{"formula": "rhombohedral CsO₈RbSe₂Sr", "sg": "R3m", "xc": "hybrid DFT (HSE06)", "calculated bandgap [eV]": 6.14}
{"formula": "tetragonal Na₂PSe₄Tl", "sg": "I4̄2m", "xc": "AM05", "formation energy from the elements [eV atom⁻¹]": -0.61}